We ran PBEsol on Bi4Ge5BO17F in P1 and found that its shear modulus is 34 GPa and its Young's modulus is 85 GPa.
We ran r2SCAN+rVV10 on wurtzite LiBr(10-10) in P6<sub>3</sub>mc, #186 and found that its surface energy is 0.27 J/m2.
When Sr<sub>2</sub>La<sub>2</sub>CoFeO<sub>8</sub> in Amm2, #38 is calculated with HSE06, the volume is 13.0 Å³/atom.
When BiCu<sub>3</sub>Al<sub>4</sub>O<sub>12</sub> in Im-3, #204 is calculated with r²SCAN, the net moment is 0.00 μB/atom.
When LiCa3GaAs2S2 in P2/m is calculated with r²SCAN, the net moment is 0.00 μB/atom.
When SiTe<sub>2</sub> in I-43m, #217 is calculated with r²SCAN, the net moment is 0.00 μB/atom.
When LiRh<sub>4</sub>In<sub>5</sub> in P4/m, #83 is calculated with RPBE, the adsorption energy of H by RPBE is -0.23 eV.
When Na<sub>2</sub>S<sub>2</sub>O<sub>7</sub> in C2, #5 is calculated with HSEsol, the net moment is 0.00 μB/atom.
We ran r2SCAN+rVV10 on ordered Mg<sub>3</sub>As<sub>0.5</sub>P<sub>1.5</sub> in Ia-3, #206 and found that its density is 2.37 g/cm³, its energy above competing phases is 2 meV/atom and its cohesive energy is 3.26 eV/atom.
We ran DD-r2SCANH with spin-orbit coupling on TiWO<sub>5</sub> in C2/m, #12 and found that its calculated band gap is 3.56 eV.
When YSc2Mg12Si in P21/m is calculated with r²SCAN, the energy of formation is -0.09 eV/atom.
When ordered Cs<sub>0.5</sub>K<sub>0.5</sub>Si in I4<sub>1</sub>/acd, #142 is calculated with r2SCAN+rVV10, the volume is 33.4 Å³/atom.